corundum-type Co4Nb2O9; r²SCAN+U; formation energy relative to the convex hull: 1 meV/atom; crystallographic density D_x: 5.73 g/cm3